Simulation summary

Q: What does r2SCAN+rVV10 give for triclinic Ag4Cu8O15F (P1, No. 1)?
A: The DOS near EF (about ±0.4 eV) is 0.415 states/eV per atom.

Q: What does DFT-HSE06 give for the point defect Ti_V in Cr3Si-type V3As (1 in 24) (remark: doubtful: it includes the strain energy of another functional's geometry)?
A: The energy of substitution is 0.41 eV.

Task: estimate the DFT-PBEsol result for the point defect V_Zr (q = 0) (site 1 of 2) in monoclinic Zr2MoN3 (C2/m, No. 12) (36-atom cell).
Answer: DOS near EF (about ±0.4 eV) 0.342 states/eV per atom

Task: estimate the DFT-PBEsol result for triclinic K2MnHgCl6 (P-1, No. 2) (remark: not the ground state).
Answer: formation energy per atom -1.33 eV/atom

Q: What does DFT-r2SCAN give for the point defect V_Pt (q = 0) in orthorhombic Ti2PtAl3 (Cmmm, No. 65) (36-atom cell)?
A: The DOS near EF (about ±0.4 eV) is 0.629 states/eV per atom.

Q: What does PET-MAD-S 1.6 (machine-learned potential) give for the point defect V_Ge (q = 0) in tetragonal Sr2SnGe2 (P4/mbm, No. 127) (30-atom cell, from the pure elements)?
A: The energy of formation is 0.51 eV.

Task: estimate the DD-r2SCANH result for orthorhombic RbScGaF7 (Amm2, No. 38).
Answer: computed bandgap energy 10.36 eV

Q: What does DFT-r2SCAN give for rhombohedral MnZnCr3AlSe8 (R3m, No. 160)?
A: The electron effective mass is 0.45 mₑ.

Task: estimate the DFT-r2SCAN result for cubic GaBi3 (Pm-3m, No. 221).
Answer: length of lattice vector a 4.885 Å, calculated density 9.921 g/cc, mean nearest-neighbor separation 3.455 Å and mean interatomic distance between bismuth and its 12 nearest neighbouring atoms 3.455 Å

Q: What does OFR2 give for the point defect V_As (q = 0) in tetragonal ordered RhNiAs0.5P0.5 (P4mm, No. 99) (24-atom cell) (remark: doubtful: the average over energy may be far from the value at the Fermi level itself, and can even change the other way)?
A: The DOS near EF (about ±0.4 eV) is 0.781 states/eV per atom.

Task: estimate the DFT-PBEsol result for monoclinic ordered PdSe0.5S1.5(100) surface (P21, No. 4) (5.8 Å film).
Answer: surface energy 0.40 J/m2

Task: estimate the HISS+SOC result for hexagonal Ga2AlSb3(10-10) surface (P63mc, No. 186) (3.7 Å film).
Answer: EA 3.49 eV

Q: What does rVV10 give for a neutral O interstitial in In8Te3Se4S (Pm) (32-atom cell)?
A: The computed HOMO-LUMO gap is 0.070 eV.

Task: estimate the DFT-PBEsol result for tetragonal Ag3Al5(110) surface (P4/mmm, No. 123) (6.1 Å film).
Answer: surface energy 1.08 J/m2

Q: What does DFT-HSE06 give for trigonal BaOsTeO6 (P312, No. 149) (remark: doubtful)?
A: The computed max. energy gap near EF is 1.449 eV.

Q: What does DFT-PBEsol give for tetragonal SrCu2SiS4(100) surface (I-42m, No. 121) (9.2 Å film)?
A: The EA is 3.55 eV.

Q: What does DFT-r2SCAN give for the point defect V_Nb (q = 0) in hexagonal Zr3Nb2Sn3 (P63/mcm, No. 193) (32-atom cell)?
A: The DOS near EF (about ±0.4 eV) is 0.628 states/eV per atom.

Task: estimate the BEEF-vdW result for the point defect V_P (q = 0) (site 1 of 3) in tetragonal Sr2CuNi3P4 (P-4m2, No. 115) (30-atom cell, from the pure elements) (remark: doubtful: it includes the strain energy of another functional's geometry).
Answer: energy of formation 0.94 eV

Q: What does HSE06+D3(BJ) give for Mg substituting for Ag in AgC4N3 (Cm) (1 in 4)?
A: The computed max. energy gap near EF is 3.000 eV and the computed HOMO-LUMO gap is 0.000 eV.

Q: What does r2SCAN+rVV10 give for the (101) surface of TiZn (P4/mmm) (18.0 Å film)?
A: The computed bandgap energy is 0.00 eV.

Task: estimate the DFT-r2SCAN result for the point defect V_Pt (q = 0) (site 3 of 4) in tetragonal TiPt9Cu2 (P4/mmm, No. 123) (48-atom cell).
Answer: DOS near EF (about ±0.4 eV) 0.833 states/eV per atom

Task: estimate the DFT-r2SCAN result for In4Al4P5Sb3 (Pm).
Answer: computed max. energy gap near EF 0.587 eV and computed HOMO-LUMO gap 0.587 eV

Q: What does DFT-PBEsol give for hexagonal LaAg3In2(10-10) surface (P63/mmc, No. 194) (12.4 Å film) (remark: doubtful)?
A: The DOS near EF (about ±0.2 eV) is 0.493 states/eV per atom.

Q: What does r2SCAN+rVV10 give for the point defect Ni_Ir in rhombohedral La2Ir3Ga (R-3m, No. 166) (1 in 12)?
A: The energy of substitution is 0.72 eV.

Q: What does DFT-r2SCAN give for orthorhombic BaSrCdPBi (Cmc21, No. 36)?
A: The volume is 32.9 Å³ per atom.

Q: What does r2SCAN+SOC give for the point defect Na_Cu (site 2 of 2) in kesterite-type Cu2ZnSnS4 (1 in 8)?
A: The energy of substitution is -1.12 eV.

Task: estimate the N12 result for a neutral Yb-on-Cd antisite (6-fold site) in YbCd2 (P63/mmc) (36-atom cell).
Answer: DOS near EF (about ±0.4 eV) 0.515 states/eV per atom

Q: What does WC give for the point defect V_Al (q = 0) (site 1 of 2) in orthorhombic ordered Ga0.5Al0.5Sb (C222, No. 21) (24-atom cell)?
A: The computed max. energy gap near EF is 0.378 eV and the computed HOMO-LUMO gap is 0.000 eV.

Q: What does DFT (LDA) give for Hf substituting for Sc (6-fold site) in Sc2Ir (Fd-3m) (1 in 16)?
A: The DOS near EF (about ±0.4 eV) is 0.810 states/eV per atom.

Q: What does PBEsol+DMFT give for hexagonal Zr3IrRh2Zn3 (P-62m, No. 189)?
A: The long-time d-shell moment in the paramagnet (maximum over sites) is 0.000 μB, the instantaneous d-shell moment (maximum over sites) is 1.184 μB and the quasiparticle mass enhancement 1/Z is 1.014.

Task: estimate the DFT-r2SCAN result for the point defect P_Ti in Ruddlesden–Popper Sr3Ti2O7 (1 in 8) (remark: doubtful: the moment doesn't fit the electron count, so bands are partly filled on this k-mesh).
Answer: net spin magnetization integrated over the cell 0.778 μB and highest spin moment of any atom 0.157 μB

Task: estimate the DFT-r2SCAN result for the point defect Si_Cu (q = 0) in trigonal Ca2Ni3CuSi2 (P3m1, No. 156) (32-atom cell).
Answer: mean radial shift ⟨Δr⟩ of the defect's first neighbours (negative if inward) -0.017 Å and largest displacement magnitude among host-lattice atoms 0.141 Å